Calculated properties

Q: What does DFT (LDA) give for a nanosheet of rhombohedral BiSbSTe₂ in R3m (N = 2 layers) (remark: doubtful)?
A: The CBM depth below vacuum is 4.1 eV.

Task: estimate the DFT-PBEsol result for the (001) surface of ZnWO4 in P2/c (5.0 Å film).
Answer: CBM depth below vacuum 4.3 eV

Task: estimate the PBE+D3(BJ) result for a nanosheet of monoclinic Sb₄Se₃Te₃ in Cm (N = 2 layers) (remark: doubtful).
Answer: CBM depth below vacuum 4.8 eV

Q: What does DFT-PBE give for a slab model of the (100) surface of titanium(IV) oxide (ca. 14 Å thick)?
A: The CBM depth below vacuum is 5.3 eV.

Q: What does DFT-PBE give for a (112̄0) slab of trigonal SrGaSiH in P3m1 (thickness t = 4.2 Å)?
A: The CBM depth below vacuum is 3.2 eV.

Q: What does DFT-PBE give for a (100) slab of monoclinic magnesium metasilicate in C2/m (thickness t = 10.3 Å)?
A: The CBM depth below vacuum is 3.3 eV.

Q: What does HSE06@PBE give for a (100) slab of orthorhombic MgZnO₂ in Pmn2₁ (thickness t = 9.9 Å)?
A: The CBM depth below vacuum is 3.5 eV.

Task: estimate the DFT-r2SCAN result for a nanosheet of β-anhydrous magnesium chloride in P3̄m1 (1L nanosheet).
Answer: CBM depth below vacuum 1.7 eV